First-principles data

PBEsol run on LaCrF₆ (Fm3̄m), (001) facet, 8.4 Å thin film finished: conduction band minimum below the vacuum level = 4.3 eV
LDA run on K₂PbSn₂Se₄ (C2/m), (010) facet, 6.2 Å thin film finished: conduction band minimum below the vacuum level = 3.4 eV
r²SCAN run on NaLaSe₂ (R3̄m), (112̄0) facet, 13.0 Å thin film finished: conduction band minimum below the vacuum level = 2.4 eV
PBEsol run on FrRb₂Br₃ (P3̄m1), (101̄0) facet, 8.6 Å thin film finished: conduction band minimum below the vacuum level = 1.9 eV
r²SCAN run on Ag₂HgGeS₃Se (Cm), (010) facet, 7.9 Å thin film finished: conduction band minimum below the vacuum level = 4.5 eV
HSE06+D3 run on ZrS₂I₂ (C2/m), freestanding sheet, 1 layer thick finished: conduction band minimum below the vacuum level = 4.3 eV
PBEsol run on LiBeAs (P6₃mc), (112̄0) facet, 3.8 Å thin film finished: conduction band minimum below the vacuum level = 2.9 eV
PBEsol run on Zr₂TiGeO₈ (Cmmm), (100) facet, 9.9 Å thin film finished: conduction band minimum below the vacuum level = 6.5 eV
LDA run on HgZnS2, (110) film, about 8 Å thick (on the ordered crystal's own axes), with Se for the outermost S finished: conduction band minimum below the vacuum level = 4.4 eV
TASK run on ordered In₀.₅Al₀.₅N (Pna2₁), (010) facet, 10.0 Å thin film finished: conduction band minimum below the vacuum level = 3.1 eV
rSCAN run on RhAsP (P21), (100) surface, 16.2 Å film finished: conduction band minimum below the vacuum level = 5.2 eV
TASK run on ZrSe₂I₂, zirconium-site hafnium (HfZr) in a sheet, dopant: Hf, 16.7% finished: conduction band minimum below the vacuum level = 4.1 eV